DFT results

LaCaNS (space group #160) by r2SCAN → K/G 2.10, longitudinal wave speed cL 5.53 km/s, transverse sound velocity 2.99 km/s, Debye-averaged speed of sound 3.33 km/s, Debye temperature TD 361 K, minimum phonon thermal conductivity 0.85 W m⁻¹ K⁻¹
K3Pr(PO4)2 (space group P21/m) by r2SCAN → G 24.6 GPa, Young's modulus E 64.5 GPa, transverse contraction ratio 0.31, density ρ 3.68 g/cm^3, inverse volume compressibility 56.0 GPa, universal anisotropy index A^U 1.9
PdFe₂CsCl₈ (space group #12) by r²SCAN+U+rVV10 shifted to the HSE06 gap → static index of refraction (electronic only) 2.05, high-frequency dielectric constant 4.19, n(589 nm) 1.61, optical birefringence (λ → ∞) 0.392, birefringence Δn at 589 nm 1.793, direct-transition absorption onset at α = 1 × 10⁴ cm⁻¹ 1.68 eV
AgMnSrP (space group #129) by r2SCAN → reflectance at a wavelength of 450 nm 35 %, reflectance at a wavelength of 550 nm 33 %, reflectance at a wavelength of 633 nm 34 %, reflectance at a wavelength of 650 nm 35 %